{"formula": "SnHgS2", "sg": "P-3m1", "xc": "HSE06", "remark": "doubtful: it relaxed to a cell whose proportions differ from the given one's by over 8%", "calculated bandgap energy [eV]": 0.51}